Simulation summary

hexagonal PtCo (#194)
functional: EAM (force field)
bulk modulus: 233 GPa